At the AM05 level, T-YNbO$_4$ shows a computed direct gap E$_g$,dir of 4.042 eV. In the lab, YNbO4 (C2/c) shows a band gap of 4.1 eV.
At the HLE16 level, tetragonal SnGeSi$_4$ (I-4m2) (-1.5% (001) biaxial strain) shows a computed direct gap E$_g$,dir of 1.065 eV.
According to hybrid DFT (HSE06), SrAl2S4 (I422) has a computed direct gap E$_g$,dir of 5.015 eV and a harmonic average of the effective mass of holes over crystal directions of 1.306 mₑ.
According to OFR2, triclinic AlPSSe$_3$ (P1) has a computed direct gap E$_g$,dir of 1.736 eV.
At the r2SCAN+rVV10 level, orthorhombic ScTlTe$_3$ (Cmc2$_1$) (with the lattice vectors of ScInTe$_3$) (remark: doubtful: the gap is so narrow that the bands may be crossed or inverted) shows a computed direct gap E$_g$,dir of 0.208 eV.
At the DFT (LDA) level, SnGeO2 (P4mm) (-1.5% biaxial strain in the (001) plane) shows a computed direct gap E$_g$,dir of 1.639 eV.
According to HSE06+D3(BJ), rhombohedral ZrS$_2$ (R-3m) (-1% (0001) biaxial strain) has a computed direct gap E$_g$,dir of 2.487 eV.
According to GAM, Sc2InGa3N6 (P-3m1) (on the lattice of Sc2InAl3N6) has a computed direct gap E$_g$,dir of 1.830 eV.